{"formula": "the (001) twin boundary in β-Ga2O3", "xc": "r²SCAN", "remark": "not checked against measurements; the cut leaves faces that lie above the crystal's plain ones", "work of separation [J/m²]": 2.67}
{"formula": "Σ9 (552)/(-1-12)[1-10] asymmetric tilt grain boundary in CsCl-type NiAl", "xc": "PBEsol", "remark": "not checked against measurements; the cut leaves faces that lie above the crystal's plain ones; may depend on the cell's size", "work of separation [J/m²]": 3.45}
{"formula": "Σ83 (735)[11-2] symmetric tilt grain boundary in fluorite NiSi2", "xc": "PBEsol", "remark": "not checked against measurements", "work of separation [J/m²]": 2.00}
{"formula": "Σ59 [1-10](553) STGB in FCC Cu", "xc": "PBEsol", "remark": "not checked against measurements", "work of separation [J/m²]": 2.72}
{"formula": "the Σ61 (11 1 0)[001] symmetric tilt grain boundary in bcc W", "xc": "RPBE", "remark": "not checked against measurements", "work of separation [J/m²]": 5.92}
{"formula": "Σ15 (5-12)[11-2] symmetric tilt grain boundary in rock-salt MgO", "xc": "r²SCAN", "remark": "not checked against measurements", "work of separation [J/m²]": 1.76}
{"formula": "the coincidence interface of Si-terminated CoSi2(111) with Al-terminated α-Al2O3(0001)", "case": "matched at 7:4 surface cells, rotated by 19.1°, Al2O3 strained by 4.5% and 4.5%", "xc": "RPBE", "remark": "the same calculation in r2SCAN missed its lab check; an idealized interface; the partner is strained, as a thick film wouldn't be; its electronic or magnetic state is unsure; a thicker oxide gives another form and work of separation", "work of separation (each face keeping its interfacial atoms) [J/m²]": 0.43}
{"formula": "(102) twin boundary in NiSi with the MnP structure", "xc": "r²SCAN", "remark": "not checked against measurements", "work of separation [J/m²]": 3.50}
{"formula": "(10-12) twin boundary in MoP with the WC structure", "xc": "r²SCAN", "remark": "not checked against measurements", "work of separation [J/m²]": 3.71}
{"formula": "Σ99 (771)[1-10] symmetric tilt grain boundary in diamond-cubic Si", "xc": "HSE06", "remark": "not checked against measurements; a lower structure may exist; may depend on the cell's size", "work of separation [J/m²]": 3.02}
{"formula": "the Σ49 (853)[-111] symmetric tilt grain boundary in fcc Al", "xc": "PBEsol", "remark": "not checked against measurements", "work of separation [J/m²]": 1.72}
{"formula": "the Σ21 (541)[-111] symmetric tilt grain boundary in bcc Mo", "xc": "RPBE", "remark": "not checked against measurements", "work of separation [J/m²]": 3.84}
{"formula": "Σ19 (331)[1-10] symmetric tilt grain boundary in rock-salt TaC", "xc": "PBEsol", "remark": "not checked against measurements", "work of separation [J/m²]": 5.14}
{"formula": "Σ17 (530)[001] symmetric tilt grain boundary in C11b MoSi2", "xc": "RPBE", "remark": "not checked against measurements", "work of separation [J/m²]": 2.76}
{"formula": "Σ41 (443)[1-10] symmetric tilt grain boundary in CsCl-type RuAl", "xc": "RPBE", "remark": "not checked against measurements", "work of separation [J/m²]": 3.64}
{"formula": "C2/m CuAl(010)/Cl/C2/m CuAl(010) junction with 7.4 Cl atoms/nm²", "case": "bottom layer named first, in-plane close-packed directions parallel", "xc": "r²SCAN", "remark": "this method missed its lab check; an idealized interface; the parted faces rebuild; a small or negative work is unsure; a lower structure may exist", "work of separation (at the weakest cut) [J/m²]": 0.12}
{"formula": "Σ73 (830)[001] symmetric tilt grain boundary in fcc Rh", "xc": "RPBE", "remark": "not checked against measurements", "work of separation [J/m²]": 3.12}
{"formula": "rutile TiO2 (401)[010] symmetric tilt grain boundary", "xc": "r²SCAN", "remark": "not checked against measurements; may depend on the cell's size; a lower structure may exist; the cut leaves faces that lie above the crystal's plain ones; the boundary is a wide layer", "work of separation [J/m²]": 1.38}
{"formula": "contact between two (001) faces of C54-phase TiSi2 with 6.8 interfacial chlorine atoms per square nanometer", "case": "stack reads bottom to top, no relative rotation of close-packed rows, lattice constants a < b < c", "xc": "r²SCAN", "remark": "this method missed its lab check; an idealized interface; the parted faces rebuild; a lower structure may exist", "work of separation (at the weakest cut) [J/m²]": 0.43}
{"formula": "the Σ27 (115)[1-10] symmetric tilt grain boundary in diamond-cubic C", "xc": "HSE06", "remark": "not checked against measurements; a lower structure may exist", "work of separation [J/m²]": 8.36}
{"formula": "(11-23) twin boundary in corundum Al2O3", "xc": "PBEsol", "remark": "not checked against measurements; the cut leaves faces that lie above the crystal's plain ones", "work of separation [J/m²]": 2.84}
{"formula": "the (33-62) twin boundary in WC-type TaN", "xc": "PBEsol", "remark": "not checked against measurements; the cut leaves faces that lie above the crystal's plain ones", "work of separation [J/m²]": 4.78}
{"formula": "Σ11 (113)[1-10] symmetric tilt grain boundary in diamond-cubic Ge", "xc": "PBEsol", "remark": "not checked against measurements", "work of separation [J/m²]": 1.89}
{"formula": "(21-31) twin boundary in TiB2 with the AlB2 structure", "xc": "r²SCAN", "remark": "not checked against measurements", "work of separation [J/m²]": 5.12}
{"formula": "contact between two silicon-terminated (111) faces of fluorite-phase CoSi2 with 11.4 carbon atoms per square nanometer in between", "case": "bottom-to-top order, close-packed directions parallel, both leads aligned", "xc": "PBEsol", "remark": "the same calculation in r2SCAN missed its lab check; an idealized interface; a lower structure may exist", "work of separation (at the weakest cut) [J/m²]": 1.96}
{"formula": "[1-210](10-18) STGB of hcp Ru", "xc": "RPBE", "remark": "not checked against measurements; the cut leaves faces that lie above the crystal's plain ones", "work of separation [J/m²]": 4.10}
{"formula": "[1-10] symmetric tilt grain boundary Σ19(116) in bcc iron", "xc": "RPBE", "remark": "not checked against measurements", "work of separation [J/m²]": 3.13}
{"formula": "Σ3 (110)/(114)[1-10] ATGB of CsCl-type IrAl", "xc": "RPBE", "remark": "not checked against measurements", "work of separation [J/m²]": 2.77}
{"formula": "the Σ11 (332)[1-10] symmetric tilt grain boundary in fcc Ir", "xc": "PBEsol", "remark": "not checked against measurements", "work of separation [J/m²]": 4.35}
{"formula": "(31-42) twin boundary in osmium with the hexagonal close-packed structure", "xc": "PBEsol", "remark": "not checked against measurements", "work of separation [J/m²]": 5.94}
{"formula": "Σ25 (534)[11-2] symmetric tilt grain boundary in CsCl-type RhAl", "xc": "r²SCAN", "remark": "not checked against measurements", "work of separation [J/m²]": 3.16}
{"formula": "(102) twin boundary in monoclinic ZrO2", "xc": "HSE06", "remark": "not checked against measurements", "work of separation [J/m²]": 1.76}